{"compound": "orthorhombic Pt2Al (100) surface", "space_group": "Pnma", "system": "5.4 Å thick film", "method": "mBEEF", "remark": "doubtful: it includes the strain energy of another functional's geometry", "surface formation energy [J m⁻²]": 1.85}
{"compound": "orthorhombic WCoPt", "space_group": "Imm2", "method": "DFT (LDA)", "density of electronic states g(E) within roughly 0.4 eV on either side of the Fermi level [states/eV per atom]": 0.904}